Computed values

TiFeLaCaO6 (Pc, no. 7), T = 600 K / r²SCAN+U / cubic anharmonic force as a percentage of the harmonic force at classical thermal displacements 19 / percentage contribution of four-phonon processes to the scattering of heat-carrying phonons 12 / coherence contribution to lattice thermal conductivity in percent 43